Calculated properties

crystal & system & functional & remark & result \\
\hline
(100) silicon with a 2×1 dimer reconstruction and every dimer atom singly F-terminated & etch step F2(g) → F (on a further Si and a further Si) + F (on a further Si), with the surface's Si-Si parted (the first reaction of F2 near the Sn-Si back bond of (*Si)SnF3; once the site has reacted with 2 F2; Sn in place of the reacting Si atom), 1.18 nm² cell & RPBE//r2SCAN+rVV10 & not checked against measurements & initial-state adsorption energy E$_{ad}$ (negative for binding) 0.14 eV; reaction energy from separated reactants to product -4.67 eV \\
amorphous SiO2 with 4.1 F per nm² & etch step (*O)2SiF2 + F(g) → (*O)SiF3 + *O• (F• breaking the Si-O back bond, from the Si side), at a site where one Si atom starts bonded to F at 1.56, F at 1.58, O at 1.60, O at 1.61 Å, 1.45 nm² cell & rev-vdW-DF2//r2SCAN+rVV10 & not checked against measurements; one patch of a glass that a learned potential made; one site of one small amorphous model; the surface is metastable, as it has a lower form & binding energy of the reactant on the surface before reaction (negative if bound) -0.15 eV; reaction energy from the separated reactants to the product -1.01 eV \\
hydroxylated monoclinic HfO$_{2}$($\bar{1}$11) with 2.3×10¹⁴ cm⁻² terminal and 2.3×10¹⁴ cm⁻² bridging OH groups & reaction O-H* + SiMe3(NEt2) → O-SiMe3* + HNEt2 (first ligand exchange), 1.31 nm² cell & RPBE//r2SCAN+rVV10 & not checked against measurements & pre-reaction adsorption energy, negative when bound 0.52 eV; overall reaction energy, from separated reactants to separated products -0.33 eV; reaction energy for the lowest-energy site found, between separated reactants and separated products -0.50 eV; product-complex energy relative to the separated reactants (products adsorbed, not yet desorbed) 0.78 eV; desorption energy of the volatile product -1.11 eV \\
clean (2×4)-reconstructed (001) surface of InP with mixed dimers & reaction Al(CH3)3(g) → Al(CH3)2* + CH3* (dissociative adsorption; Al(CH3)2 goes to the P atom and CH3 to the In atom) at the two atoms of one dimer (bare In and bare P), 2.77 nm² cell & HSE06-D3(BJ)//r2SCAN+rVV10 & not checked against measurements & pre-reaction adsorption energy, negative when bound -1.26 eV; reaction energy relative to the separated reactants -1.20 eV \\
Si$_{0.5}$Ge$_{0.5}$(100) surface with OH on the Si atom and H on the Ge atom of every dimer, on alternating sides of the dimer row & etch step (*Ge)(*GeH)(*Si)Si(OH) + H2O(g) → (*Ge)(*GeH)Si(OH)2 + *SiH (H2O breaking the Si-Si back bond), at the Si that starts bonded to O at 1.66, Si at 2.36, Ge at 2.40 and Ge at 2.47 Å, whose 2.36 Å bond breaks, 1.22 nm² cell & rev-vdW-DF2//r2SCAN+rVV10 & not checked against measurements; one random arrangement of the alloy & initial-state adsorption energy E$_{ad}$ (negative for binding) -0.65 eV; reaction energy from separated reactants to product -0.54 eV \\
bare β-Si3N4(0001) & etch step *Si + *NH2 + HCl(g) → *Si-Cl + NH3(g) (HCl turning NH2 into NH3; once the site has reacted with 2 HCl), 1.50 nm² cell & rev-vdW-DF2//r2SCAN+rVV10 & not checked against measurements; the surface is metastable, as it has a lower form & initial-state adsorption energy E$_{ad}$ (negative for binding) -0.67 eV; energy of the separated products relative to the separated reactants -0.18 eV; adsorbed product complex energy with respect to the isolated reactants -2.10 eV; E$_{des}$ of the gaseous product 1.92 eV \\
amorphous AlOF (a-AlOF) & ligand transfer F* + SiCl4 → Cl* + SiFCl3, which hands Cl to a top Al atom (originally bonded to 4 F and 2 O), 1.39 nm² cell & RPBE//r2SCAN+rVV10 & not checked against measurements; one site of one small amorphous model; the starting site has a lower form & binding energy of the reactant on the surface before reaction (negative if bound) 0.33 eV; net reaction energy including product desorption, relative to the separated reactants -0.03 eV; final-state energy before desorption, relative to the separated reactants 0.18 eV; energy to desorb the gaseous product -0.21 eV \\
OH-functionalized amorphous InGaZnO$_{4}$ (6.9 groups/nm²) & reaction O-H* + AlMe2(OiPr) → O-AlMe(OiPr)* + CH4 (first ligand exchange), 1.16 nm² cell & HSE06-D3(BJ)//r2SCAN+rVV10 & not checked against measurements; includes a rearrangement of the surface; one patch of a glass that a learned potential made & reactant E$_{ad}$ (negative for exothermic adsorption) -2.91 eV \\
clean strained Ge(001)-(2×1), ε$_{∥}$ = −1.5% & reaction Si2H6(g) → SiH3* + SiH3* (dissociative adsorption; the two halves go to the two atoms of one dimer) at whichever two nearby dimer atoms give the lowest path (bare Ge and bare Ge), 2.48 nm² cell & rev-vdW-DF2//r2SCAN+rVV10 & not checked against measurements & pre-reaction adsorption energy, negative when bound -0.41 eV; reaction energy relative to the separated reactants -1.59 eV \\
hydroxylated monoclinic ZrO2(-111), with 2.3 terminal OH, 2.3 bridging OH and 2.3 H2O per nm² & etch step *Zr + *OH + HF(g) → *Zr-F + H2O(g) (HF turning OH into H2O), 1.33 nm² cell & HSE06-D3(BJ)//r2SCAN+rVV10 & not checked against measurements & initial-state adsorption energy E$_{ad}$ (negative for binding) -0.81 eV; energy of the separated products relative to the separated reactants -0.32 eV; net energy change from separated reactants to separated products at the best site located -0.47 eV; adsorbed product complex energy with respect to the isolated reactants -1.42 eV \\